Simulation summary

Compound & Space group & Case & Method & Remark & Result \\
\hline
monoclinic hafnium(IV) oxide & - & (Sc_{Hf}–C_{O}) defect complex, charge +1, spin 1, on the O site with 3 Hf at a mean 2.08 Å, about C1 symmetry, nucleus: O with 4 Hf at 2.16 to 2.29 Å, 2.65 Å from the atom with the most spin & DD-PBE0 on HSE06 geometries & the ground state is unsure & isotropic ¹⁷O hyperfine coupling a -5.05 MHz; axial ¹⁷O hyperfine coupling b (A∥ = a + 2b) -2.02 MHz; quadrupole coupling eQVzz/h of ¹⁷O -0.77 MHz; net spin on the atom (in its Voronoi cell) 0.028 electrons \\
alpha-aluminum(III) oxide & R-3c, #167 & (Y_{Al}–C_{O}) defect complex, charge +3, spin 1/2, about C1 symmetry, nucleus: O with 3 Al at 1.81 to 1.92 Å and 1 Y at 2.48 Å, 2.6 Å from the atom with the most spin & DFT-HSE06 & - & isotropic ¹⁷O hyperfine coupling a -7.73 MHz; axial ¹⁷O hyperfine coupling b (A∥ = a + 2b) -3.76 MHz; quadrupole coupling eQVzz/h of ¹⁷O 2.62 MHz; field-gradient asymmetry η 0.89; net spin on the atom (in its Voronoi cell) 0.024 electrons; net s spin on the atom (in its PAW sphere) 0.001 electrons \\